Calculated properties

a V_As–2H complex near the Al₂O₃/cation-terminated In₀.₅Ga₀.₅As(001) interface (depth 2.0 Å in In₀.₅Ga₀.₅As from interface 1, upper cation-terminated In₀.₅Ga₀.₅As(001)/Al₂O₃ interface) was studied in hybrid DFT (HSE06) (remark: one site in one model; the passivant doesn't stay bonded at the defect; includes a wider rearrangement of the stack; its depth differs with its charge; not checked against measurements), where its energy required to remove 2 H as free atoms, with the charge staying at +3 equals 5.63 eV and its energy required to remove 2 H as free atoms, with the charge staying at +2 equals 5.46 eV.

An O atom (bonded to 1 In and 2 Ga at 1.79 to 2.22 Å) in non-crystalline In–Ga–Zn oxide with [In]:[Ga]:[Zn] = 1:3:2 (no defects, quench #8) was studied in HSE06 on r2SCAN geometries (remark: such values missed their lab check; a learned potential made the glass), where its oxygen-17 quadrupolar coupling C_Q equals 5.60 MHz.

Within transition-state theory on r2SCAN+rVV10, the ligand transfer F* + GeCl4 → Cl* + GeFCl3, which hands Cl to a top Ga atom (originally bonded to 5 F) on GaF₃(011̄2) (5-fold-coordinated site) (2.01 nm² surface cell) (remark: this method missed its lab check on barriers; the products lie above the transition state) is found to have a log10 k (k in s⁻¹) at 150 °C, starting from the adsorbed state of 9.7, a log10 k (k in s⁻¹) at 250 °C, starting from the adsorbed state of 10.1 and a log10 k (k in s⁻¹) at 350 °C, starting from the adsorbed state of 10.4.

Within LC-ωPBE-D3(BJ)/SMD//B3LYP-D4, the aqueous cleavage of the Sc-N bond of Sc(OH)F(H2O)-NHSc(OH)2(H2O) (a cluster model of ScN) by H2O2 (keeping its O-O bond) (3 further explicit waters, etchant at 1 mol/L, an alternative to the lowest path found, a path on which the metal first binds the new group) (remark: this method missed its lab check; the metal has fewer neighbors than in many solids, so may react far more easily than its film; the metal may hold too few waters; ωB97M-V's barriers on metals are below measured ones; forms with a further bridge, which can be much lower, were left out) is found to have a Δ‡G at 25 °C (greatest increase from the reactants or any preceding local minimum) of 51.1 kJ mol⁻¹.

Within HSE06 on r2SCAN geometries, an In atom (bonded to 4 O; 3.26 Å from the defect) at an O vacancy holding two H (charge +2; as one H on metal and a hydroxyl; the missing O was bonded to 2 In and 2 Ga; nearest metals Ga at 1.8 Å, In at 2.4 Å, Ga at 2.4 Å, In at 2.4 Å and Ga at 3.4 Å) in amorphous oxide of In and Ga in the atomic ratio 3:1 (remark: such values missed their lab check, which had only other elements; a learned potential made the glass) is found to have a ¹¹⁵In C_Q of 164 MHz.

Within r2SCAN on HSE06 geometries, N-site S neighboring N-site C in cubic BN (boron nitride) (F4̄3m) (charge +1, spin 1/2, about Cs symmetry, nucleus: C with 4 B at 1.57 to 1.70 Å, part of the defect and with the most spin) (remark: in a test radical the isotropic part was over 25% off the all-electron value) is found to have a carbon-13 contact hyperfine coupling of 41.5 MHz and an axial component b of the carbon-13 hyperfine tensor (A∥ = a + 2b) of 38.8 MHz.

Within DD-PBE0 on HSE06 geometries, C-site S neighboring Si-site Mg in 4H-silicon carbide (4H polytype, charge +1, spin 1/2, on the quasi-cubic site of C and the quasi-cubic site of Si, about C1 symmetry, nucleus: S with 3 Si at 2.16 to 2.17 Å and 1 Mg at 2.36 Å, part of the defect, 3.29 Å from the atom with the most spin) is found to have a ³³S nuclear quadrupole coupling constant of 12.4 MHz and a spin-up minus spin-down electron count in the atom's Voronoi cell of 0.005 electrons.

the reaction Rh(CH2CHCH2)* → Rh* + CH2CHCH2* on Al/Rh-terminated RhAl(110) precovered with 3.0 I per nm² (surface cell area 1.01 nm²) was studied in harmonic transition-state theory on rev-vdW-DF2 (remark: this method missed its lab check on clean surfaces' barriers; DFT didn't follow the whole path), where its log₁₀ of the forward rate constant kf (s⁻¹) at 200 °C equals 0.8, its log₁₀ of the forward rate constant kf (s⁻¹) at 300 °C equals 3.0, its log₁₀ of the forward rate constant kf (s⁻¹) at 400 °C equals 4.6 and its log10 of the site-normalized backward rate constant in s⁻¹ at unit coverages, 300 °C equals 4.7.

the elementary step HCOOH* → HCOO* + H* on I-covered Mo(321) with 5.4 preadsorbed I atoms per nm² (surface cell area 1.11 nm²) was studied in RPBE//rev-vdW-DF2 (remark: the layer rearranges into a higher form than its reference, and a lower one may exist; the reactant is unbound in this method, so this means little), where its barrier height from the adsorbed reactant to the transition state equals 0.09 eV.

Within DD-PBE0 on HSE06 geometries, interstitial Rh in wurtzite GaN (P63mc) (charge 0, spin 1/2, about C1 symmetry, nucleus: N with 3 Ga at 1.85 to 2.10 Å and 1 Rh at 1.92 Å, 1.92 Å from the atom with the most spin) (remark: the sign means little, as η is near 1) is found to have a ¹⁴N nuclear quadrupole coupling constant of -1.02 MHz.

the aqueous-phase oxidation of the silicon–germanium bond in SiH₂(OH)-GeH₃ (a model cluster for SiGe) using H₂O₂ as the oxidant along with HCl (extra explicit H2O: 3, etchant: 1 M and preassociated, oxidation: multistep) was studied in LC-ωPBE-D3(BJ)/SMD//B3LYP-D4 (remark: this method missed its lab check; the change with temperature is unreliable; ωB97M-V's barriers for Ge and SiGe are far above those from measured etch rates), where its log10 of the Eyring rate constant per bond (s⁻¹) at 80 °C and 1 M preassociated etchant equals -4.0.

Within r2SCAN+rVV10, the etch step F2(g) → F (on the site's neighbour Si) + F (on the site's own Si), with the surface's Si-Si parted (the first reaction of F2 near the Si-Si back bond of (*Si)(*SiF)2SiF) on fluorine-terminated silicon (110) with one Si-F bond per top-layer atom (1.25 nm² surface cell) (remark: its k-points omit Γ, so the gap may be too wide) is found to have a vacuum-referenced highest occupied eigenvalue of the slab prior to the step of -7.02 eV and a lowest unoccupied level of the slab relative to the vacuum level before reaction of -5.02 eV.

a free-standing (001) film of 6 cation layers cut from monoclinic (P21/c) ZrO2 (2×1 cell, bare, doped with 1 Si for Zr per 54 Å² cell, dopants in the outermost cation layer) was studied in r2SCAN+rVV10 (remark: this method missed its lab check; the doped film is only metastable with the dopants in the middle), where its E_seg(Si) relative to a mid-film site (negative means segregation is preferred) equals -1.845 eV per Si.

Within DLPNO-CCSD(T)/CBS//B3LYP-D4 plus ωB97M-V/SMD solvation, Si–Si oxidation by HO₂⁻(aq) in silicon modeled as the Si(SiH₃)(OH)₂-SiH₃ cluster (oxidation via a stepwise pathway, no additional explicit solvent water, etchant at 1 M) (remark: this method missed its lab check; with so few waters the barrier may be far off) is found to have a Δ‡G at 25 °C (greatest increase from the reactants or any preceding local minimum) of 30.3 kJ mol⁻¹ and a log10 of the pseudo-first-order Eyring rate constant per bond in s⁻¹ at 25 °C and 1 mol/L etchant of 7.5.

An O atom (bonded to 3 In and 1 Zn at 2.01 to 2.26 Å) in non-crystalline In–Ga–Zn oxide with [In]:[Ga]:[Zn] = 2:3:1 (no defects, quench #3) was studied in HSE06 on r2SCAN geometries (remark: such values missed their lab check; a learned potential made the glass), where its oxygen-17 quadrupolar coupling C_Q equals -1.93 MHz.

Zn-site Zr in rhombohedral ZnInGaO₄ (indium gallium zinc oxide) (R3m) (ordered model, q = +2, n_def = 1×10²⁰ cm⁻³, T = 300 K, BTE-RTA without phonon-carrier scattering) was studied in r2SCAN + T-matrix and Boltzmann transport (remark: this method missed its lab check on dopants that give free carriers; the defect's scattering is probably a little low; the real, disordered material conducts heat much less well), where its mean free path below which phonons carry 50% of the heat equals 200 nm.